| compound | symmetry | case | method | result |
|---|---|---|---|---|
| zinc-blende GaN | F-43m | +1% biaxial strain in the (110) plane | r²SCAN | energy relative to the unstrained cell 2.879 meV/atom; mean in-plane stress, positive in tension 4.164 GPa |
| 2H-SnS2 | - | +2.4% uniaxial strain along [11-20] | r²SCAN+D3(BJ) | energy relative to the unstrained cell 4.703 meV/atom; uniaxial stress, positive in tension 2.708 GPa |
| MnFe2 | Cmcm | +2.4% biaxial strain in the (100) plane, other dimensions held | PET-OMat-S (machine-learned potential) | energy relative to the unstrained cell 10.89 meV/atom; mean in-plane stress, positive in tension 5.088 GPa |
| NbLaCa2O6 | R3 | +1% biaxial strain in the (0001) plane | MACE-MPA-0 (machine-learned potential) | energy relative to the unstrained cell 2.015 meV/atom; mean in-plane stress, positive in tension 2.162 GPa |
| Al2In2SbAs3 | P-4m2 | +1.5% uniaxial strain along [001] | vdW-DF3-opt2 | energy relative to the unstrained cell 0.941 meV/atom; uniaxial stress, positive in tension 0.764 GPa |
| GaCd2CuSe4 | I-4 | -3.6% biaxial strain in the (110) plane | GGA-PBEsol | energy relative to the unstrained cell 19.11 meV/atom; mean in-plane stress, positive in tension -3.442 GPa |
| AlBNP | P3m1 | +1.5% biaxial strain in the (0001) plane, other dimensions held | vdW-DF3-opt2 | energy relative to the unstrained cell 6.916 meV/atom; mean in-plane stress, positive in tension 6.262 GPa |
| CsLiI2 | P4/nmm | -3% uniaxial strain along [001] | GAM | energy relative to the unstrained cell 3.130 meV/atom; uniaxial stress, positive in tension -0.685 GPa |